Pd–Ta pair (neutral atoms, isolated), most stable electronic state found, E = 0 for the dissociated atoms
functional: scalar-relativistic r2SCAN
remark: not checked against measurements; lacks spin-orbit coupling, which matters here
interaction energy at a separation of 1.8 Å: 0.493 eV
interaction energy at a separation of 2 Å: -2.415 eV
interaction energy at a separation of 2.2 Å: -3.220 eV

an isolated pair of neutral K and Ca atoms, lowest electronic state found, relative to the separate atoms
functional: scalar-relativistic Hartree-Fock
remark: not checked against measurements
interaction energy at a separation of 0.5 Å: 871.8 eV
interaction energy at a separation of 0.6 Å: 535.4 eV
interaction energy at a separation of 0.7 Å: 346.6 eV
interaction energy at a separation of 0.8 Å: 221.0 eV
interaction energy at a separation of 0.9 Å: 143.9 eV
interaction energy at a separation of 1 Å: 100.3 eV